Calculated properties

[rev-vdW-DF2] SiO2(101) (α-cristobalite, 4.9 single silanols/nm²), band of the twist of CH2 bonded to C and N (mixed with the rock of CH3 bonded to C; one mode per cell) at the reacting site after the step O-SiMe3* + SiH2(NEt2)2 → O-SiH2(NEt2)* + SiMe3(NEt2) (earlier: SiMe3(NMe2) binds at O-H and loses NMe2 as HNMe2), 1.6 nm² cell (remark: not checked against measurements; the product may have lower forms): infrared intensity (per cell, field normal to the surface) = 1.1 km/mol
[r2SCAN+rVV10] a free-standing (011) film of 5 cation layers cut from polar orthorhombic (Pmn21) HfO2, indexed on a 3.4 × 5.1 × 3.8 Å cell, with 2 × (O replaced by NH) on each face per 43 Å² cell (remark: not checked against measurements; it may have no barrier to the lower form; only metastable): polar displacement in the film's middle as a share of the bulk's (along the bulk's direction) = 37 %, polar displacement of the cations relative to the anions in the film's middle (in-plane magnitude) = 0.136 Å, polar displacement of the cations relative to the anions in the film's middle (toward the positive face) = 0.071 Å
[transition-state theory with Eckart tunneling on CCSD(T)//ωB97X-D3(BJ)] gas-phase reaction between OsO4 and H2S yielding the addition product OsO3(OH)(SH) (remark: not checked against measurements; may be far slower at low pressure; its basis overbinds saddles with such heavy atoms, so the barrier is probably too low): log10 of the rate constant in cm³ molecule⁻¹ s⁻¹ (100 °C, high-pressure limit) = -28.5, log10 of the rate constant in cm³ molecule⁻¹ s⁻¹ (200 °C, high-pressure limit) = -25.3, log10 of the rate constant in cm³ molecule⁻¹ s⁻¹ (300 °C, high-pressure limit) = -23.1, log10 of the rate constant in cm³ molecule⁻¹ s⁻¹ (400 °C, high-pressure limit) = -21.5
[PBEsol ΔSCF on r2SCAN geometries] aluminium nitride (AlN), (S_N–Li_Al) defect complex, charge -1, atom: Al with 3 N at 1.86 to 1.87 Å and 1 S at 2.18 Å, 2.2 Å from the defect (remark: such values missed their lab check, which had only other elements): core-level Al 2p binding-energy shift (relative to the perfect crystal) = -0.34 eV
[HSE06 on r2SCAN geometries] amorphous In-Ga-Zn-O (In:Ga:Zn = 4:1:1), O atom (bonded to 4 In; 3.23 Å from the defect) at an O vacancy (charge 0; the missing O was bonded to 4 In; nearest metals In at 1.9 Å, In at 2.2 Å, In at 2.3 Å, In at 2.7 Å and In at 3.9 Å) (remark: such values missed their lab check; a learned potential made the glass): quadrupole coupling C_Q of ¹⁷O = 1.76 MHz
[r2SCAN+rVV10] fivefold-coordinated site on ScF3(100), reaction Sc(NMe2)2* + F* + Ga(NMe2)3(g) → Sc(NMe2)3* + GaF(NMe2)2(g) at a top Sc atom (originally bonded to 5 F), 1.62 nm² cell (remark: not checked against measurements; a state may be metastable; includes a rearrangement of the surface): reaction energy of the ligand's uptake = 0.87 eV
[r2SCAN+rVV10] otherwise hydrogen-terminated diamond(110), reaction PH3(g) → PH2* + H* (dissociative adsorption) at two bonded surface atoms (bare C and bare C), 1.07 nm² cell: P-C distance at the transition state (a bond that the reaction forms) = 3.70 Å, H-C distance at the transition state (a bond that the reaction forms) = 1.53 Å, P-H distance at the transition state (a bond that the reaction breaks) = 1.61 Å, lower bound on the transition state's imaginary frequency = 1004 cm-1
[DFT-r2SCAN] tungsten hemicarbide (W2C) (space group P-31m), Os_i: Bader charge of Os = -0.29 e, magnetic moment of Os = 0 μB, relaxation volume = 15.5 Å³, shortest Os-C distance = 2.17 Å, shortest Os-W distance = 2.42 Å
[DFT-r2SCAN] InAs (F-43m) with Ga replacing 3.12% of the In atoms (5.6×10²⁰ cm⁻³), periodic array of neutral dopants, at the undoped r2SCAN+rVV10 lattice, site symmetry -43m (remark: not checked against measurements): mean nearest-neighbor distance of Ga = 2.492 Å, displacement of Ga from the lattice site = 0.00 Å, mean nearest-neighbor distance of the replaced atom in the undoped host = 2.634 Å
[DFT-r2SCAN] CuAu-I ordered In0.5Ga0.5As (space group P-4m2), (V_As–S_As) defect complex, In and Ga in alternate (001) planes (the real alloy is mostly random), charge 0: Bader charge of In (one atom 3.8 Å from the defect's centre) = 0.81 e, Bader charge of As (one atom 4.5 Å from the defect's centre) = -0.69 e, Bader charge of Ga (one atom 4.5 Å from the defect's centre) = 0.78 e, Bader charge of In (one atom 4.6 Å from the defect's centre) = 0.69 e, Bader charge of As (one atom 4.7 Å from the defect's centre) = -0.69 e, Bader charge of In (one atom 4.7 Å from the defect's centre) = 0.71 e
[rev-vdW-DF2] isolated platinum atom adsorbed on pristine monoclinic ZrO2(-111) (remark: the same calculation in r2SCAN+rVV10 missed its lab check on metal adatoms; the adatom is metastable, as it's lower once it enters or rearranges the surface): adsorption energy from the free atom (negative if bound) = -3.131 eV
[harmonic transition-state theory on optB88-vdW//rev-vdW-DF2] the reaction BH2N(C(CH3)(NCH3))(CH3)* → BHN(C(CH3)(NCH3))(CH3)* + H* on Ru(10-15) (remark: the same calculation in rev-vdW-DF2 missed its lab check on barriers; a lower, chelated state may have been missed): log10 of the forward rate constant in s⁻¹ (200 °C) = 11.8, log10 of the forward rate constant in s⁻¹ (300 °C) = 12.0, log10 of the forward rate constant in s⁻¹ (400 °C) = 12.2
[rev-vdW-DF2] transition state for diffusion of O into the Ru/Si-terminated CsCl-type RuSi(110) surface, the most weakly bound atom of an adsorbed layer of 9.6 O atoms/nm² (7 per cell), with the others left on the surface, between its most stable site up to 2.15 Å deep and that 2.15 to 4.3 Å deep (remark: the layer reconstructs the surface, and other reconstructions may be lower; a whole plane shifted sideways, so it may depend on the slab's size; the saddle leads to a state with another adatom moved): vibrational frequency of O in the fixed host (lower of two modes across the path) = 581 cm⁻¹, vibrational frequency of O in the fixed host (higher of two modes across the path) = 657 cm⁻¹
[r2SCAN with half a core hole] amorphous In-Ga-O with In:Ga = 1:1, O atom (neighbours Ga at 1.88 Å (which has 4 O), In at 2.08 Å (4 O), In at 2.13 Å (4 O); 2.35 Å from the defect) at an O vacancy (charge 0; the missing O was bonded to 3 In and 1 Ga; nearest metals In at 1.6 Å, In at 2.0 Å, Ga at 2.4 Å, In at 2.4 Å and In at 3.7 Å) (remark: such values missed their lab check; a learned potential made the glass): shift of the onset of the O K-edge absorption (relative to the same atom without the defect) = -0.34 eV, shift of the centroid of the O K-edge absorption (relative to the same atom without the defect) = -0.36 eV
[DFT-r2SCAN] elemental silicon (Si), (Ga_Si–Au_Si) defect complex, net spin 1 μB at charge +1 and 2 μB at charge 0 (remark: the spin is unsure; this method missed its lab check): transition level above valence band (+1/0) = 0.10 eV, transition level below conduction band (+1/0) = 0.68 eV
[rev-vdW-DF2] NiI adsorbed on Al-terminated Ni2Al3(10-11): net Bader charge on the adsorbate = -2.18 e, work function change on adsorption (one adsorbate per 1.21 nm²) = 0.38 eV, highest harmonic wavenumber of the adsorbate = 230 cm-1
[rev-vdW-DF2] reaction Ir(C2H4)2(acac)* → Ir(CH3C(O)CC(CH3)O)(C2H4)2* + H* on Ir(111) precovered with 6.2 CH3 per nm², 1.61 nm² cell, acac: acetylacetonate (remark: this method missed its lab check on clean surfaces' barriers): activation barrier from the adsorbed reactant = 1.35 eV, energy of the transition state relative to the gas-phase reactant = 0.63 eV
[PBEsol on HSE06 geometries] HfSiO4 (space group I41/amd), Ti on Hf's site, charge -2, spin 1, about Cs symmetry, nucleus: Hf with 8 O at 2.06 to 2.36 Å, 3.51 Å from the atom with the most spin: net spin on the atom (in its Voronoi cell) = 0.009 electrons
[DFT-r2SCAN] amorphous In-Ga-Zn-O (In:Ga:Zn = 1:2:1), O atom (bonded to 1 In, 1 Ga and 1 Zn; 3.12 Å from the defect) at an O vacancy holding one H (charge -1; as H on metal; the missing O was bonded to 2 In and 1 Ga; nearest metals Zn at 1.6 Å, Ga at 1.7 Å, In at 2.3 Å, In at 2.5 Å and In at 3.7 Å) (remark: not checked against measurements; a learned potential made the glass; metals trap two of the electrons, and in HSE06 such forms are almost never as stable as charge +1; without the cell's charged background, about 0.2 eV higher per unit of positive charge; with the core hole its sign may differ): initial-state O 1s binding-energy shift (relative to its element's mean in the defect-free film) = -0.30 eV, initial-state O 1s binding-energy shift (relative to the same atom without the defect) = 0.03 eV
[r2SCAN+rVV10] polar o-phase ZrO2 (Pca2_1) doped with Ca on 3.12% of cation sites, with 1.56% of the O sites vacant for charge compensation and a further 3.12% vacant uncompensated, stress-free, one quasi-random Zr31CaO61 cell, uniform polarization reversal with oxygen crossing the cation planes, through Pbcm (remark: this method missed its lab check; real films switch at far lower fields): intrinsic coercive field from the path's steepest slope (forward) = 13.2 MV/cm, intrinsic coercive field from the path's steepest slope (backward) = 12.5 MV/cm
[r2SCAN+rVV10] Er-doped antipolar orthorhombic Pbca HfO2 with 6.25% Er on the cation sites and 1.56% charge-compensating O vacancies on the O sites, clamped to the polar phase's (001) plane at -2% biaxial strain, in its own lowest orientation, one quasi-random Hf30Er2O63 cell: volume per cation site = 33.24 Å³, mean in-plane stress (positive if tensile) = -0.3 GPa
[harmonic transition-state theory on rev-vdW-DF2] elementary step CH3CH2OH* → CH3CHOH* + H* on PF3-covered Mo(110) with 3.6 preadsorbed PF3 per nm², 1.12 nm² cell (remark: this method missed its lab check on clean surfaces' barriers): log10 of the forward rate constant in s⁻¹ (200 °C) = 6.3, log10 of the forward rate constant in s⁻¹ (300 °C) = 7.4, log10 of the forward rate constant in s⁻¹ (400 °C) = 8.2, log10 of the backward rate constant in s⁻¹ (300 °C, per site at unit coverages) = 3.6
[r2SCAN+rVV10//rev-vdW-DF2] the reaction N2O* → N2* + O* on Rh(111) precovered with 1.9 (Cp) per nm², 1.57 nm² cell (remark: the same calculation in rev-vdW-DF2 missed its lab check on clean surfaces' barriers; the slab's lower magnetic state isn't used): activation barrier from the adsorbed reactant = 0.09 eV, reverse activation barrier from the separately adsorbed products = 2.62 eV, energy of the transition state relative to the gas-phase reactant = -0.85 eV
[transition-state theory on HSE06-D3(BJ)//r2SCAN+rVV10] amorphous Si3N4 with 4.3 NH2 and 4.3 NH per nm², etch step (*N)2SiF2 + HF(g) + H2O(g) → (*N)SiF3 + *NH + H2O(g) (HF breaking the Si-N back bond, with H2O as the proton's relay; once the site has reacted with 1 HF), at the Si that starts bonded to F at 1.59, F at 1.61, N at 1.73 and N at 1.75 Å, whose 1.73 Å bond breaks, 1.16 nm² cell (remark: r2SCAN+rVV10 missed its lab check on barriers; a proton is already shared or passed in the adsorbed state; its edge-sharing tetrahedra may be unusually reactive; one patch of a glass that a learned potential made; one site of one small amorphous model; the surface is metastable, as it has a lower form): log10 of the rate constant of crossing the barrier in s⁻¹ (from the adsorbed state, 25 °C) = -14.8, log10 of the rate constant of crossing the barrier in s⁻¹ (from the adsorbed state, 250 °C) = -3.4, log10 of the rate constant of crossing the barrier in s⁻¹ (from the adsorbed state, 600 °C) = 2.7